Computed values

We ran HSE12s on hexagonal CHf2Tl (P63/mmc) (+3% uniaxial strain along [0001]) and found that its electronic density of states near the Fermi level (within about 0.2 eV) is 0.180 states/eV per atom.